{"formula": "a-In–Ga–Zn–O with cation ratio In:Ga:Zn = 3:2:1", "case": "O atom (bonded to 1 In, 1 Ga and 1 Zn; 2.74 Å from the defect) at an O vacancy with one H 3.5 Å away (charge -1; as H on metal; the missing O was bonded to 1 Ga and 3 Zn; the metals nearest to the vacant site are Zn at 1.5 Å, Ga at 1.7 Å, Zn at 2.0 Å, In at 3.3 Å and Ga at 3.5 Å)", "xc": "DFT-r2SCAN", "remark": "such values missed their lab check; a learned potential made the glass; metals trap two of the electrons, and in HSE06 such forms are almost never as stable as charge +1", "¹⁷O quadrupole coupling C_Q (eQV_zz/h) [MHz]": 3.62, "quadrupolar asymmetry": 0.51}
{"formula": "HfSiO4", "sg": "I41/amd", "case": "Al on Si's site next to interstitial H, charge -1, spin 1/2, about C1 symmetry, nucleus: Si with 4 O at 1.63 to 1.64 Å, 1.95 Å from the atom with the most spin", "xc": "r2SCAN on HSE06 geometries", "remark": "this charge is never the stable one; the isotropic part lacks core polarization", "isotropic ²⁹Si hyperfine parameter A_iso [MHz]": 24.3, "anisotropic part b of the silicon-29 hyperfine interaction (where A∥ = a + 2b) [MHz]": -1.50}
{"formula": "w-ZnO with 12.5% Ga and 6.25% compensating vacancies on the cation sublattice", "case": "stress-free, one quasi-random Zn39Ga6O48 cell", "xc": "HSE06 on r2SCAN+rVV10 geometries", "remark": "this method missed its lab check", "theoretical Eg (counting any defect levels) [eV]": 2.5}
{"formula": "β-Ga2O3", "sg": "C2/m", "case": "N(O)–Va(O) complex, on the O site with 4 Ga neighbours at a mean 2.01 Å and the O site with 4 Ga neighbours at a mean 2.01 Å, net spin 1 μB at charge +2 and 0 μB at charge +1, in a metastable form at charge +2", "xc": "HISS", "remark": "the host also self-traps holes; such values missed their lab check", "vertical luminescence energy for valence-band hole capture, initial defect charge +1 [eV]": 0.14, "Franck-Condon photoionization energy for hole release from charge +2 [eV]": 3.48}
{"formula": "HfSi2", "sg": "Cmcm", "case": "freestanding 1.09 nm thick membrane with (001) surface orientation, made, 6 atomic layers, 300 K, current along [1-10]", "xc": "RPBE on rescaled r2SCAN geometries", "remark": "not checked against measurements", "Sharvin conductance per unit width [G₀/nm]": 4.06, "specific ballistic conductance Gb/A [×10¹⁵ S/m²]": 0.285, "ballistic conductance per unit area normalised by its bulk value": 1.14, "conductivity ratio σ/σ_bulk assuming equal, constant relaxation times": 1.35}
{"formula": "bulk AlN (P63mc) in which phosphorus occupies 2.78% of the nitrogen positions (impurity density 1.3×10²¹ cm⁻³)", "case": "periodic array of neutral dopants, at the undoped r2SCAN lattice, no spin-orbit coupling", "xc": "TASK on r2SCAN geometries", "remark": "not checked against measurements", "number of free carriers per dopant atom in the host bands": 0.00}
{"formula": "HfZrO4", "sg": "Pc", "case": "Y(Hf) center, polar orthorhombic phase, Hf and Zr in alternate (001) planes, charge 0, spin 1/2, about C1 symmetry, nucleus: Y with 7 O at 2.15 to 2.43 Å, part of the defect, 4.66 Å from the atom with the most spin", "xc": "DD-PBE0 on HSE06 geometries", "remark": "a lower, rearranged state exists; the defect's images may have set the spin's place; the isotropic part lacks core polarization", "A_iso(⁸⁹Y) [MHz]": -2.78, "A_dip(⁸⁹Y) (A∥ = A_iso + 2A_dip) [MHz]": -1.50}
{"formula": "NbP", "sg": "I41md", "case": "freestanding 1.84 nm thick membrane with (100) surface orientation, made, 11 atomic layers", "xc": "PBEsol on rescaled r2SCAN geometries", "remark": "this method missed its lab check on elements' work functions", "work function Φ [eV]": 4.64}